Computed values

gas-phase dissociative electron attachment e⁻ + Zr(NH2)2(NMe2)2 → Zr(NH2)2(NMe2)⁻ + NMe2 / ωB97M-V//ωB97X-D3(BJ) (remark: not checked against measurements) / thermodynamic threshold (T = 0 K) 3.63 eV
Cl substituting for Co at the coincidence interface of Si-terminated CoSi2(111) with Si-terminated 3C-SiC(111), 1 solute per 1.10 nm², 9:13 surface unit cell match, twist angle 13.9°, SiC strain 1.5% and 1.5% / DFT-PBEsol (remark: not checked against measurements; an idealized interface, with no sites tried inside the SiC; a lower, rearranged form isn't counted) / min E_seg vs. substitutional solute in bulk CoSi2 (E_seg < 0: segregation favored) -0.86 eV
rutile TiO2 with 1 Pb for Ti and 1 O vacancy in 8 formula units, lowest arrangement found, stress-free, space group Cm / DFT-PBEsol (remark: not checked against measurements; the rutile cell is partly reconstructed) / lowest Γ-point optical phonon frequency (23-atom cell, no LO-TO splitting) 63 cm-1 / highest optic-mode wavenumber at the Brillouin-zone centre (cell of 23 atoms, LO–TO splitting omitted) 835 cm-1
elementary step Mo(N(CH3)2)2* → Mo(N(CH3)2)* + N(CH3)2* on molybdenum (110) / optB88-vdW//rev-vdW-DF2 (remark: the same calculation in rev-vdW-DF2 missed its lab check) / intrinsic activation energy of the surface step, from the adsorbed reactant 0.99 eV
a-SiO2 (4.1 OH/nm²), reaction C11H19O2* + H2O → Hthd + OH* at a full inhibitor layer of 2,2,6,6-tetramethyl-3,5-heptanedione (enol) (bound by Hthd + OH* → C11H19O2* + H2O; 1.4 per nm²), 1.45 nm² surface unit cell / optB88-vdW//r²SCAN+rVV10 (remark: r2SCAN+rVV10 missed its lab check on layers' densities and losses; one patch of a glass that a learned potential made; the reference surface relaxed to a lower form; the slab has a lower form) / ΔE‡ (from the adsorbed state) 1.21 eV / transition-state energy relative to the separated reactants 0.75 eV / reaction energy to the adsorbed products, relative to the separated reactants -0.29 eV / overall reaction energy, separated reactants to separated products 0.72 eV / energy of desorption of the volatile product 1.01 eV
Σ3 (44-5)/(-2-27)[1-10] ATGB in fcc Ir / DFT-r2SCAN (remark: not checked against measurements) / separation work with plain, relaxed crystal surfaces as the final state 4.44 J/m² / W_sep (perfect crystal, cleaved on the boundary planes) 5.87 J/m²
Cu4 In1 Mg1 [F-43m, no. 216] / LAK (remark: not checked against measurements) / ρ₀λ product (constant mean free path approximation) 8.54 ×10⁻¹⁶ Ω m²
non-crystalline Ga2O3, O atom (bonded to 3 Ga; 3.85 Å from the defect) at an O vacancy (charge 0; the missing O was bonded to 4 Ga; nearest metals Ga at 1.4 Å, Ga at 2.0 Å, Ga at 2.1 Å, Ga at 2.2 Å and Ga at 3.4 Å) / DFT-r2SCAN (remark: such values missed their lab check; a learned potential made the glass) / ¹⁷O quadrupole coupling C_Q (eQV_zz/h) 5.70 MHz / EFG tensor asymmetry 0.34
CHCHCHCHCH dissociation into CHCHCH and C2H2 on the Si-terminated (011) surface of MnP-type RhSi (lattice axes b < a < c) / harmonic transition-state theory on RPBE//rev-vdW-DF2 / log10 of the forward rate constant in s⁻¹ at 200 °C 2.5 / log10 of the forward rate constant in s⁻¹ at 300 °C 4.4 / log10 of the forward rate constant in s⁻¹ at 400 °C 5.8 / log10 of the reverse reaction rate per site in s⁻¹ at unit coverages and 300 °C 0.4
gallium(III) phosphide [F-43m, no. 216], substitutional Be on the Ga sublattice at an anti-phase boundary on (110), after in-plane rigid-body translation from the ideal structure, charge state -1, relative to the same site in the bulk / HSE06 on r²SCAN geometries (VASP) (remark: not checked against measurements) / segregation energy at a site with 3 phosphorus and 1 gallium neighbours, 0.9 Å from the fault centre 0.298 eV / E_seg (2.9 Å from the fault midplane, coordinated by 4 P) 0.021 eV / E_seg (4.9 Å from the fault midplane, coordinated by 4 P) -0.007 eV
alpha-Al2O3 [R-3c], interstitial P, with the pure elements as reservoirs / rev-vdW-DF2 with HSE06 band edges (remark: a lower state may be missing; not converged with the cell's size; an unsure finite-size correction; not checked against measurements) / defect formation energy at mid-gap 7.70 eV / most stable charge state with the Fermi level at midgap 3 e
amorphous gallium zinc oxide with an atomic Ga:Zn ratio of 5:1, O atom (neighbours Ga at 1.82 Å (which has 4 O), Ga at 1.83 Å (4 O), Zn at 2.11 Å (5 O); 2.65 Å from the defect) at an O vacancy (charge +2; the missing O was bonded to 3 Ga; nearest metals Ga at 2.3 Å, Ga at 2.3 Å, Ga at 2.6 Å, Ga at 2.8 Å and Ga at 3.5 Å) / r²SCAN ΔSCF (remark: not checked against measurements; a learned potential made the glass; without the cell's charged background, about 0.2 eV higher per unit of positive charge) / O 1s chemical shift in binding energy, referenced to the average of all O sites in the defect-free film -0.23 eV
water-induced Si–O bond scission in the SiGe-oxide model cluster Si(OH)3-OGe(OH)3 in aqueous media, model with 3 extra explicit waters, reacting associatively in pure water / PBE0-D3(BJ)/SMD//B3LYP-D4 (remark: this method missed its lab check; in ωB97M-V/SMD it lies below a neighboring minimum, so is no barrier from that side) / activation free energy from the separated reactants to the first transition state (Si–O bond formation) at 25 °C 52.1 kJ mol⁻¹ / Gibbs free energy change at 25 °C from the isolated reactants to the third transition state (transfer of hydrogen) 63.7 kJ mol⁻¹ / ΔG(isolated reactants → Si–O cleavage TS4) at 25 °C 64.3 kJ mol⁻¹
Ca1 Cd1 Sn1 [P-62m, no. 189], after r2SCAN structural relaxation / HSE06 + Boltzmann transport with a constant mean free path (remark: the same calculation in r2SCAN missed its lab check; its Fermi surface is small, so slight doping could change this greatly; the mean Hall coefficient's sign depends on the scattering that is assumed) / low-field ordinary Hall constant at 295 K for a field applied along the a direction (positive if hole-like) -57.5 ×10⁻¹⁰ m³/C / ordinary weak-field Hall coefficient at 295 K with the field along the c axis (negative for electron-like carriers) -157 ×10⁻¹⁰ m³/C / ordinary ⟨RH⟩ (295 K, B → 0, orientation average) -90.8 ×10⁻¹⁰ m³/C
hydrogen-passivated Si0.5Ge0.5(100)-2×1 surface (one H on each dimer atom), C atom (in C4H10Al; bonded to 2 H, C and Al; one of 2 alike) of reacted AlEt3 (split into C4H10Al (on Ge) and C2H5 (on Si)), adsorbate coverage of 0.82 per nm² / r²SCAN+rVV10 (remark: one random arrangement of the alloy; other products may be lower) / d_C-H 1.10 angstrom / carbon–carbon bond length 1.54 angstrom / d_C-Al 1.97 angstrom / height along the surface normal, measured from the adsorbate-free slab's topmost heavy atom 3.5 angstrom
vacancy of O at the 180° domain wall on (11-20) in R3c LiNbO3, Y wall, q = +2, defect at rhombohedral fractional coordinates (0.625, 0.875, 0.25) of the non-polar parent, wall area per defect 82 Å² / HSE06 on r²SCAN+rVV10 geometries (remark: not checked against measurements) / Eb of the pristine domain wall (same wall area) 0.219 eV
a-InGaZnO (In:Ga:Zn = 3:2:1), O atom (bonded to 2 In and 1 Ga; 2.41 Å from the defect) at an O vacancy (charge +2; the missing O was bonded to 2 In and 1 Ga; nearest metals In at 2.0 Å, In at 2.4 Å, Ga at 2.6 Å, Ga at 3.0 Å and Ga at 3.4 Å) / LAK on r²SCAN geometries (remark: such values missed their lab check; a learned potential made the glass) / ¹⁷O quadrupole coupling C_Q (eQV_zz/h) 4.57 MHz
HfZrO4 [Pc], Mg on Hf's site, net spin 1 μB at charge +1 and 0 μB at charge 0, in a metastable form at charge 0 / HISS (remark: the same atoms are lower as another defect; this method missed its lab check) / (1+/0) CTL above the VBM 1.36 eV / (1+/0) CTL below the CBM 5.14 eV
H interstitial in amorphous Ga-Zn-O (Ga:Zn = 1:2), sample #2 (156 atoms), Fermi level at the CBM, relative to ½H2 / DFT-HSE06 (remark: a learned potential made the glass; not checked against measurements) / min. E_f over sites (charge state +1) -1.06 eV / formation energy E_f at the most favorable site for charge -1, with the -1 state restricted to the hydride 0.52 eV
3L WS2 (AbA CaC AbA), registry given bottom first, anions in caps / DFT (LDA) (remark: not checked against measurements) / VBM energy with the top-side vacuum level set to zero -5.401 eV / conduction band edge Ec relative to the vacuum level on the upper side -4.285 eV
t-phase Hf0.5Zr0.5O2 (P42/nmc) with 6.25% Ga (cation-site basis) and 1.56% compensating O vacancies (O-site basis), polar-phase (001) in-plane lattice, ε∥ = +1%, this phase in its lowest-energy epitaxial orientation, single quasirandom Hf15Zr15Ga2O63 supercell / HSE06 on r²SCAN+rVV10 geometries (remark: not checked against measurements; the tetragonal cell is distorted, and is tetragonal only on average; the atoms moved further after the cell was relaxed, which leaves some stress) / calculated bandgap (counting any defect levels) 5.5 eV
H-covered GaN(0001)-2×2 with N adatoms, reaction Al(CH3)3(g) + H* → Al(CH3)2* + CH4(g) (exchange with a surface group; the molecule's C atom bonds to the surface group's H atom, and the rest of the molecule stays on the surface) at a surface N adatom, 1.05 nm² cell / ωB97M-V//r²SCAN+rVV10 (remark: not checked against measurements; a lower path may exist) / transition-state energy relative to the adsorbed state 1.17 eV / transition-state energy relative to the separated reactants 0.06 eV / reverse activation barrier measured from the adsorbed final state 1.65 eV / overall energy barrier including desorption (largest rise from any state to a later one) 1.17 eV
a-InGaZnO4 at a low density of 5.24 g/cm³, In atom (bonded to 6 O at 2.10 to 2.33 Å), non-defective cell, melt-quench realization 2 / DFT-r2SCAN (remark: such values missed their lab check, which had only other elements; a learned potential made the glass; the sign means little, as η is near 1) / quadrupole coupling constant C_Q of ¹¹⁵In 54 MHz / EFG tensor asymmetry 0.96
wurtzite Al0.75Sc0.25N alloyed with In at 2.08% of the cation sites, zero external stress, random alloy modelled by one Al35Sc12InN48 SQS / DFT-HSE06 (remark: this method missed its lab check) / calculated bandgap (counting any defect levels) 4.9 eV